According to r2SCAN+rVV10, the etch step (*GeH)(*Si)2Si(OH) + HF(g) + HF(g) → (*GeH)(*Si)2SiF + HF(g) + H2O(g) (HF replacing OH, with a second HF as the proton's relay) on Si0.5Ge0.5(100) fully covered by OH–Si–Ge–H dimers, with the adsorbates on alternating sides of the row (central Si, starting bonds to O/Si/Si/Ge = 1.66/2.35/2.36/2.47 Å, dissociation of the 1.66 Å bond, 1.22 nm² per cell) (remark: its k-points omit Γ, so the gap may be too wide; one random arrangement of the alloy) has a lowest unoccupied energy level of the slab relative to vacuum after the reaction step and removal of any gaseous product of -3.51 eV.